slab model of the tetragonal HfO$_2$ (101) surface (P42/nmc, free-standing, 8 cation layers), both surfaces with 4 × (2 F in place of one O) per 45 Å² cell each, indexed to a 3.6 Å × 3.6 Å × 5.2 Å cell by r2SCAN+rVV10 (remark: not checked against measurements; it may have no barrier to the lower form; only metastable) → bulk-referenced out-of-plane strain between cation planes 1 and 2 (labeled from the higher-vacuum-level side) 13.9 %, bulk-referenced out-of-plane strain between cation planes 2 and 3 (labeled from the higher-vacuum-level side) 1.9 %, bulk-referenced out-of-plane strain between cation planes 3 and 4 (labeled from the higher-vacuum-level side) 0.7 %, bulk-referenced out-of-plane strain between cation planes 4 and 5 (labeled from the higher-vacuum-level side) 0.2 %, bulk-referenced out-of-plane strain between cation planes 5 and 6 (labeled from the higher-vacuum-level side) 0.6 %
slab model of the tetragonal Hf$_{0.5}$Zr$_{0.5}$O$_2$ (001) surface (P42/nmc, free-standing, 6 cation layers), indexed with a = 3.6 Å, b = 3.6 Å, c = 5.2 Å, alternating Hf/Zr planes, +1.5% in-plane biaxial strain, unpassivated by r2SCAN+rVV10 (remark: this method missed its lab check; it may have no barrier to the lower form; only metastable) → deviation of the cation interplanar spacing d_1,2 from its bulk value (planes indexed from the surface, averaged over the two film surfaces) 6.1 %, deviation of the cation interplanar spacing d_2,3 from its bulk value (planes indexed from the surface, averaged over the two film surfaces) 0.2 %, deviation of the cation interplanar spacing d_3,4 from its bulk value (planes indexed from the surface, averaged over the two film surfaces) 1.2 %